First-principles data

Formula & Space group & Case & Method & Remark & Result \\
\hline
Hf8Zn11GaAl12 & Fmmm & - & HSE06 hybrid DFT & doubtful: the average over energy may be far from the value at the Fermi level itself, and can even change the other way & electronic density of states near the Fermi level (within about 0.4 eV) 0.234 states/eV per atom \\
Mg3IrZn8 & P3m1 & Ag substituting for Mg (next to 4 Mg and 12 Zn), 1 in 9 & optB88-vdW & - & electronic density of states near the Fermi level (within about 0.4 eV) 0.245 states/eV per atom \\
monoclinic GeS$_{5}$Sc$_{5}$ & C2/m, #12 & - & HISS & - & electronic density of states near the Fermi level (within about 0.4 eV) 0.175 states/eV per atom \\
monoclinic GaGe$_{7}$Ti$_{4}$ & C2, #5 & - & HSE06 hybrid DFT & - & electronic density of states near the Fermi level (within about 0.4 eV) 0.212 states/eV per atom \\
SnPb & I-4m2 & - & MS2 & - & electronic density of states near the Fermi level (within about 0.4 eV) 0.522 states/eV per atom; mixing energy relative to Sn and Pb in the I41/amd structure 29.19 meV per atom \\
monoclinic C$_{5}$Ta$_{2}$WZr$_{2}$ & C2/m, #12 & O substituting for C (OC) (next to 3 Ta and 3 Zr), substituted fraction x = 1/15 & r2SCAN meta-GGA & - & electronic density of states near the Fermi level (within about 0.4 eV) 0.263 states/eV per atom \\
tetragonal Au$_{4}$In$_{5}$Sn$_{3}$ & I$\bar{4}$2m, #121 & - & r²SCAN+SOC & - & electronic density of states near the Fermi level (within about 0.4 eV) 0.311 states/eV per atom \\
orthorhombic Mo3ReS4Se4 & Imm2 & neutral missing Mo atom (VMo) (next to 3 S and 3 Se), 24-atom cell & r²SCAN+rVV10 & - & electronic density of states near the Fermi level (within about 0.4 eV) 0.407 states/eV per atom \\
tetragonal BInNiRh$_{2}$ & P4/mmm, #123 & - & WC & doubtful: the average over energy may be far from the value at the Fermi level itself, and can even change the other way & electronic density of states near the Fermi level (within about 0.4 eV) 0.398 states/eV per atom \\
orthorhombic Ca$_{2}$InZn$_{7}$ & C222, #21 & Cu substituting for Zn (CuZn) (site 3 of 5), substituted fraction x = 1/21 & r²SCAN+D3(BJ) & - & electronic density of states near the Fermi level (within about 0.4 eV) 0.406 states/eV per atom \\
orthorhombic Hf$_{3}$InN & Cmcm, #63 & neutral In vacancy defect (VIn), 30 atoms/cell & r2SCAN meta-GGA & - & electronic density of states near the Fermi level (within about 0.4 eV) 0.514 states/eV per atom \\
cubic Cu$_{3}$Zn & Pm$\bar{3}$m, #221 & Ni substituting for Cu (NiCu), substituted fraction x = 1/24 & r2SCAN meta-GGA & - & electronic density of states near the Fermi level (within about 0.4 eV) 0.286 states/eV per atom \\